First-principles data

Calculations on O substituting for C in Na5C3N6 (space group Im-3m) (1 in 6) with DFT (PBE) yield a ΔE_sub of 3.35 eV.

With AM05, we obtain for a bismuth-on-germanium substitution (Bi_Ge) (site 5 of 5) in SiGe (space group Cm) (1 in 15) (remark: doubtful: it includes the strain energy of another functional's geometry) a ΔE_sub of 1.60 eV.

Calculations on Zr2Co2In (space group P4/mbm) with DFT (PBEsol) yield a near-Fermi-level density of states (DOS, window half-width ≈ 0.2 eV) of 0.904 states/eV per atom.

With PET-OMat-S (machine-learned potential), we obtain for CoNiTi2O6 (space group R3) (remark: not the ground state) a bulk modulus K of 172 GPa.

Calculations on MoMn2Si (space group Fm-3m) with rev-vdW-DF2 (remark: doubtful) yield a near-Fermi-level density of states (DOS, window half-width ≈ 0.4 eV) of 0.470 states/eV per atom.

Calculations on the (110) surface plane of CuGaAl (space group F-43m) (6.1 Å film) with DFT (PBEsol) yield a workfunction of 4.54 eV.

With rSCAN, we obtain for hafnium zirconate (space group P-4m2) (under -1% of biaxial strain in the (001) plane) a calculated largest gap near E_F of 4.856 eV and a calculated energy gap between occupied and unoccupied states of 4.856 eV.

Calculations on the (0001) surface plane of Pt2Ga3 (space group P-3m1) (15.6 Å film) with DFT (PBEsol) yield a workfunction of 4.39 eV.